Relaxed structures from a DFT study of these cases:
- an O vacancy with added H and F near the interface of amorphous SiO2 on amorphous InGaZnO4
- an O vacancy near the interface of amorphous SiO2 on amorphous InGaZnO4

They can include metastable forms and reference structures, such as a clean host or a free molecule. Learned potentials proposed many of the starting structures, and made any amorphous part.

A periodic cell (FGa20HIn20O149Si35Zn20), relaxed in HSE06:
246
Lattice="11 0 0 0 11 0 0 0 26.3236" pbc="T T T"
Si 9.323 10.058 0.027
O 7.631 9.953 0.118
O 9.767 0.529 0.342
O 6.737 1.891 0.462
O 1.555 7.508 0.521
Zn 8.864 2.122 0.606
O 4.648 3.749 0.571
Zn 0.437 5.814 0.581
Ga 6.299 0.141 0.702
O 2.178 2.505 0.708
O 2.191 10.463 0.811
In 5.395 5.8 0.905
O 9.527 6.056 0.977
O 6.634 7.467 1.108
O 10.001 9.03 1.111
In 8.61 7.609 1.853
Ga 0.939 8.716 1.922
Zn 3.013 3.874 1.969
In 1.943 1.013 2.188
O 9.069 3.223 2.164
O 1.076 4.749 2.177
O 6.058 10.76 2.455
O 4.324 5.418 2.668
Zn 4.628 9.385 2.729
Ga 10.708 3.622 2.835
O 2.723 8.466 2.85
O 10.984 7.494 3.086
O 0.761 10.256 3.115
O 6.002 2.848 3.18
O 0.459 2.013 3.274
O 3.153 2.511 3.411
O 3.534 10.934 3.355
Zn 7.868 2.528 3.472
O 8.179 8.559 3.632
Ga 5.566 4.519 3.788
Zn 3.684 6.998 3.756
Zn 7.44 10.316 3.817
O 7.021 5.637 3.896
Zn 0.835 5.918 3.893
In 5.046 1.218 4.018
O 8.569 0.859 4.208
Ga 2.256 9.861 4.161
O 5.146 8.232 4.266
O 10.346 4.575 4.433
In 10.654 0.626 4.612
Zn 6.859 7.424 4.83
In 9.971 8.176 4.772
O 2.428 6.188 4.971
Ga 2.553 2.203 5.148
O 6.207 10.914 5.245
In 8.41 4.965 5.349
O 1.737 0.555 5.396
O 4.776 4.588 5.44
O 7.328 3.179 5.566
O 2.634 9.053 5.729
O 10.406 9.892 5.715
O 8.616 6.965 5.815
O 4.231 1.849 5.91
Zn 5.094 9.375 5.957
O 1.811 3.62 6.052
O 0.238 7.086 6.132
Zn 10.876 3.678 6.211
In 7.959 1.247 6.321
O 10.153 1.877 6.255
Ga 3.136 4.945 6.276
Ga 1.966 7.54 6.531
Ga 5.627 3.54 6.761
O 6.221 7.971 6.907
O 9.501 4.793 7.232
In 2.045 10.524 7.274
O 3.2 6.444 7.427
Ga 10.046 6.638 7.494
O 6.152 1.863 7.572
Zn 9.971 9.897 7.609
O 4.271 10.168 7.572
O 8.063 10.551 7.575
Ga 4.532 0.993 7.691
O 6.575 4.924 7.667
O 3.913 3.924 7.782
Ga 7.507 8.797 7.933
Zn 5.307 6.566 8.013
O 9.234 8.138 8.234
O 1.691 8.636 8.229
O 2.79 1.29 8.295
Zn 10.482 1.721 8.274
O 8.572 2.209 8.338
O 0.335 10.985 8.412
Ga 8.002 4.011 8.522
Ga 2.539 3.064 8.645
O 0.449 6.163 8.744
O 0.694 3.27 8.828
Ga 6.967 1.376 9.289
In 2.327 7.003 9.444
O 4.464 7.588 9.535
Ga 10.835 4.707 9.646
O 5.128 0.698 9.663
O 6.868 9 9.656
In 4.805 9.609 9.716
O 8.989 4.954 9.798
O 6.85 3.191 9.888
Zn 0.952 9.652 9.977
O 3.322 3.109 10.399
Zn 5.186 3.914 10.578
O 7.723 0.596 10.78
O 3.308 5.762 10.825
O 2.934 10.155 10.78
O 10.335 10.3 10.835
O 6.163 5.733 10.853
In 8.388 9.563 10.954
In 3.248 1.145 11.085
Ga 7.985 5.763 11.146
O 1.391 8.038 11.15
O 9.836 2.455 11.356
O 0.457 4.984 11.368
Ga 4.758 6.787 11.376
Zn 2.306 4.325 11.594
O 8.928 7.276 11.557
Ga 10.635 0.858 11.812
In 7.814 2.471 11.768
O 1.345 1.526 12.005
O 4.752 8.521 12.127
O 5.743 2.688 12.166
In 0.241 6.9 12.447
O 7.997 4.489 12.514
Zn 10.277 3.933 12.586
In 2.677 8.932 12.742
O 7.499 9.38 12.867
O 3.692 1.488 13.158
O 9.875 0.009 13.348
O 4.676 5.773 13.315
Zn 8.442 7.72 13.416
Si 5.239 1.868 13.499
O 2.483 4.225 13.512
O 2.254 6.882 13.508
Ga 5.647 9.461 13.545
O 5.961 0.388 13.569
O 10.268 5.581 13.739
O 10.287 8.345 13.687
O 1.278 10.077 13.723
Zn 7.912 0.098 13.848
O 8.232 2.027 13.944
In 6.415 4.634 13.918
In 1.853 2.188 13.99
Si 3.176 5.627 14.02
O 10.801 2.749 14.081
Si 10.753 9.841 14.106
O 3.915 9.534 14.449
O 7.413 6.429 14.556
O 5.529 2.947 14.662
Si 9.426 2.545 14.917
O 6.301 8.704 15.071
Si 9.946 5.342 15.306
O 8.959 4.032 15.423
O 3.363 5.587 15.633
Si 6.999 7.472 15.745
O 10.285 10.039 15.657
O 2.185 2.064 15.938
H 9.4 6.477 16.004
O 0.325 5.034 16.094
Si 3.978 9.814 16.057
O 9.724 1.575 16.17
O 5.223 10.822 16.302
O 7.832 10.882 16.384
F 8.282 8.058 16.476
Si 9.451 0.038 16.599
O 2.663 10.561 16.623
O 6.15 6.74 16.883
O 4.189 8.507 16.982
O 4.622 3.852 17.15
Si 3.523 5.016 17.138
Si 6.462 0.241 17.214
Si 2.429 1.084 17.159
O 6.327 1.827 17.47
Si 0.65 5.168 17.656
O 2.124 4.526 17.795
Si 5.005 7.41 17.826
O 3.728 1.544 18.035
Si 4.984 2.553 18.022
O 4.03 6.179 18.144
O 0.674 6.731 18.132
O 9.875 10.772 18.119
O 1.173 1.08 18.182
O 10.526 4.412 18.538
O 6.457 10.497 18.65
Si 10.868 0.688 19.017
O 5.725 8.046 19.142
O 9.979 1.978 19.41
O 5.347 3.008 19.53
O 2.574 8.054 19.486
Si 1.171 7.249 19.575
Si 10.27 3.493 19.837
Si 5.829 9.549 19.788
O 4.296 9.896 20.201
O 0.147 8.268 20.313
O 0.283 10.902 20.349
O 1.387 5.949 20.498
O 3.082 3.861 20.554
O 0.596 3.47 20.744
O 9.048 4.067 20.746
Si 4.666 3.765 20.758
Si 3.297 8.758 20.755
O 5.205 5.288 20.867
Si 1.738 4.514 21.122
Si 0.57 9.576 21.195
O 6.652 9.701 21.164
O 4.051 7.621 21.638
O 2.133 9.461 21.614
Si 4.975 6.365 22.042
O 4.952 2.965 22.122
Si 8.781 3.897 22.33
O 6.449 6.882 22.397
O 7.535 2.924 22.589
O 10.786 9.659 22.58
O 1.844 4.752 22.71
Si 6.727 10.276 22.697
O 6.053 0.741 22.849
O 8.867 7.936 22.82
Si 6.101 2.332 23.045
O 10.137 3.387 23.031
O 8.315 10.508 22.968
O 8.47 5.328 23.075
Si 7.801 6.813 23.227
O 4.31 5.574 23.311
Si 9.409 9.387 23.327
O 6.099 9.269 23.765
Si 2.871 5.075 23.896
O 5.779 2.768 24.571
Si 10.562 3.434 24.595
O 2.335 6.359 24.736
O 0.735 2.354 24.829
O 2.953 3.709 24.776
O 7.537 6.89 24.829
O 9.688 9.406 24.91
O 2.99 0.933 25.087
O 2.832 9.095 25.064
O 10.887 4.927 25.175
Si 2.248 2.372 25.418
O 9.136 3.171 25.353
In 8.691 5.253 25.643
In 6.169 8.448 25.605
Si 2.745 7.592 25.706
Si 3.182 10.492 25.86
Si 5.954 3.185 26.121
O 4.296 7.28 26.173
O 6.861 4.54 26.3
O 4.796 10.317 26.278

A periodic cell (FGa20HIn20O149Si35Zn20), relaxed in HSE06:
246
Lattice="11 0 0 0 11 0 0 0 26.3236" pbc="T T T"
O 7.603 9.954 0.138
Si 9.297 10.072 0.075
O 4.724 10.31 0.061
O 9.722 0.544 0.409
O 6.698 1.893 0.41
O 1.545 7.482 0.52
Zn 8.829 2.151 0.604
O 4.626 3.756 0.571
Zn 0.424 5.801 0.593
Ga 6.269 0.149 0.705
O 2.149 2.481 0.718
O 2.089 10.424 0.805
In 5.386 5.795 0.924
O 9.517 6.044 0.997
O 6.631 7.458 1.129
O 9.978 9.038 1.148
In 8.61 7.601 1.875
Ga 0.947 8.728 1.899
Zn 3.004 3.861 1.967
In 1.913 0.994 2.193
O 9.065 3.232 2.182
O 1.068 4.732 2.182
O 6.08 10.776 2.47
O 4.339 5.403 2.687
Zn 4.641 9.377 2.705
O 2.739 8.459 2.828
Ga 10.709 3.609 2.858
O 10.998 7.484 3.073
O 0.758 10.243 3.122
O 6.019 2.844 3.187
O 0.449 2 3.292
O 3.53 10.927 3.313
O 3.144 2.516 3.412
Zn 7.88 2.5 3.479
Zn 3.687 6.995 3.75
O 8.189 8.552 3.659
Ga 5.584 4.513 3.799
O 7.049 5.619 3.924
Zn 0.84 5.911 3.895
Zn 7.434 10.304 3.855
In 5.056 1.194 3.982
Ga 2.265 9.844 4.143
O 8.578 0.843 4.241
O 5.168 8.211 4.247
O 10.393 4.532 4.49
In 10.664 0.619 4.643
In 9.995 8.18 4.757
O 2.45 6.147 4.947
Zn 6.867 7.396 4.859
Ga 2.588 2.202 5.152
O 6.175 10.887 5.251
O 1.772 0.554 5.362
In 8.46 4.955 5.363
O 4.8 4.594 5.463
O 7.341 3.187 5.582
O 2.661 9.014 5.7
O 10.59 9.845 5.717
O 8.646 6.964 5.828
O 4.292 1.886 5.864
Zn 5.079 9.309 5.944
O 0.233 7.044 6.095
O 1.901 3.572 6.198
O 10.152 1.867 6.291
Zn 10.921 3.656 6.322
Ga 3.179 4.971 6.289
In 7.976 1.274 6.35
Ga 1.939 7.527 6.524
Ga 5.686 3.54 6.736
O 6.263 7.936 6.927
In 2.018 10.488 7.224
O 9.495 4.798 7.281
O 8.209 10.515 7.413
O 3.041 6.376 7.455
Ga 10.048 6.648 7.482
O 4.292 10.145 7.536
Ga 4.541 0.969 7.587
O 6.159 1.853 7.578
Zn 10.072 9.839 7.591
O 6.629 4.918 7.688
Ga 7.561 8.85 7.836
O 4.021 3.883 7.895
O 2.782 1.254 8.097
O 1.674 8.632 8.2
Zn 10.402 1.657 8.329
O 9.248 8.139 8.254
O 8.521 2.228 8.401
Zn 5.764 6.634 8.403
O 0.352 10.982 8.438
Ga 2.454 2.983 8.484
Ga 8.02 4.026 8.579
O 0.62 3.252 8.685
O 0.41 6.192 8.753
Ga 6.824 1.499 9.371
In 2.365 6.95 9.409
O 4.422 7.634 9.527
O 6.873 9.112 9.538
O 5.063 0.714 9.632
Ga 10.85 4.686 9.588
In 4.781 9.628 9.65
Zn 4.888 4.076 9.816
O 6.681 3.313 9.917
O 9.022 4.822 9.928
Zn 1.009 9.625 9.975
O 3.198 2.97 10.253
O 6.398 6.153 10.452
O 3.619 5.542 10.586
O 7.732 0.711 10.745
In 8.391 9.723 10.786
O 2.957 10.129 10.794
O 10.379 10.286 10.838
In 3.348 1.117 11.118
O 1.468 7.968 11.089
O 0.662 4.915 11.221
Ga 8.015 5.76 11.216
Ga 4.884 6.735 11.342
O 9.834 2.386 11.407
Zn 2.479 4.264 11.505
O 9.114 7.126 11.698
In 7.788 2.602 11.805
Ga 10.7 0.809 11.871
O 1.396 1.534 12.016
O 5.765 2.237 12.196
O 4.808 8.439 12.153
In 0.229 6.826 12.323
Zn 10.771 3.664 12.492
O 7.662 4.569 12.595
In 2.759 8.874 12.746
O 7.563 9.442 12.665
O 4.719 5.703 13.148
O 3.711 1.115 13.225
O 2.309 6.809 13.342
O 2.597 4.134 13.424
Zn 8.545 7.902 13.427
O 9.975 10.913 13.386
Zn 7.984 0.111 13.634
Si 5.266 1.538 13.561
O 10.664 5.261 13.599
Ga 5.794 9.195 13.604
O 10.437 8.253 13.731
O 6.022 0.101 13.834
O 1.385 10.004 13.797
O 8.29 2 13.92
Si 3.228 5.586 13.885
In 2.008 2.074 14.033
O 10.927 2.491 14.079
In 6.193 4.403 14.089
Si 10.85 9.756 14.173
O 6.891 7.909 14.517
O 4.111 9.201 14.591
O 5.379 2.652 14.709
H 8.852 6.325 14.734
Si 9.53 2.424 14.892
Si 9.89 5.331 15.005
O 9.19 3.929 15.395
O 3.453 5.622 15.486
O 6.701 5.511 15.676
O 10.275 9.925 15.701
Si 6.949 7.049 15.913
O 2.167 2.356 15.998
Si 3.923 9.812 16.1
O 9.696 1.449 16.163
O 10.886 5.772 16.176
O 2.709 10.859 16.253
O 5.31 10.563 16.438
F 8.349 7.348 16.612
O 7.849 10.728 16.642
Si 9.463 10.932 16.672
O 5.926 7.731 16.905
Si 3.468 5.119 17.027
Si 2.454 1.238 17.09
O 4.473 3.873 17.133
O 3.65 8.716 17.262
Si 6.455 0.192 17.353
O 6.281 1.805 17.435
O 1.953 4.837 17.532
Si 0.484 5.508 17.636
Si 4.717 7.706 17.941
O 3.748 1.552 18.026
Si 4.973 2.605 17.983
O 4.061 6.248 18.03
O 1.232 1.073 18.125
O 9.987 10.734 18.176
O 0.602 6.977 18.312
O 10.503 4.563 18.513
O 6.341 10.626 18.869
Si 10.946 0.737 19.006
O 10.05 2.055 19.292
O 5.408 8.194 19.338
O 5.357 3.138 19.467
O 2.556 8.133 19.73
Si 10.286 3.57 19.767
Si 1.119 7.385 19.769
Si 5.696 9.67 19.983
O 0.399 0.042 20.382
O 3.073 4.003 20.436
O 0.101 8.408 20.499
O 4.209 10.059 20.524
O 1.297 6.037 20.627
O 0.603 3.529 20.691
Si 4.655 3.881 20.697
O 9.05 4.073 20.703
O 5.17 5.407 20.891
Si 3.25 8.854 21.012
Si 1.732 4.571 21.11
Si 0.541 9.746 21.316
O 6.615 9.723 21.302
O 4 7.691 21.866
O 2.057 9.534 21.854
O 4.919 3.043 22.05
Si 4.962 6.422 22.128
Si 8.774 3.938 22.288
O 6.439 6.95 22.459
O 7.497 3.002 22.557
O 10.652 9.941 22.62
O 1.905 4.69 22.703
O 8.855 8.036 22.841
Si 6.624 10.345 22.814
O 5.971 0.825 22.862
Si 6.053 2.419 23.006
O 10.114 3.407 23.014
O 8.501 5.393 23.004
Si 7.83 6.863 23.225
O 8.19 10.581 23.172
O 4.345 5.552 23.373
Si 9.344 9.49 23.398
Si 2.892 5.039 23.915
O 5.941 9.364 23.874
O 5.738 2.864 24.532
Si 10.534 3.439 24.581
O 2.331 6.325 24.74
O 0.702 2.354 24.828
O 2.939 3.676 24.798
O 7.574 6.912 24.834
O 9.694 9.427 24.965
O 2.946 0.901 25.108
O 2.82 9.068 25.078
O 10.862 4.929 25.173
O 9.105 3.178 25.337
Si 2.213 2.347 25.427
In 6.16 8.431 25.636
In 8.682 5.262 25.655
Si 2.737 7.562 25.708
Si 3.132 10.463 25.889
Si 5.924 3.206 26.097
O 4.289 7.26 26.183
O 6.849 4.548 26.31
